Calculations on an In atom (neighbours O at 2.03, 2.10, 2.13 and 2.18 Å; H at 1.94 Å; nearest metal In at 3.21 Å; 1.94 Å from the defect) at an O vacancy holding one H (charge -1; as H on metal; the missing O was bonded to 3 In and 1 Zn; nearest metals In at 1.7 Å, Zn at 2.0 Å, In at 2.5 Å, In at 2.7 Å and In at 2.8 Å) in low-density a-InGaZnO4 model with ρ = 5.53 g·cm⁻³ with LAK ΔSCF on r2SCAN geometries (remark: not checked against measurements; a learned potential made the glass; it may ionize in a larger cell; metals trap two of the electrons, and in HSE06 such forms are almost never as stable as charge +1; without the cell's charged background, about 0.2 eV higher per unit of positive charge) yield a ΔBE(In 3d) relative to the In mean in the defect-free film of -0.22 eV.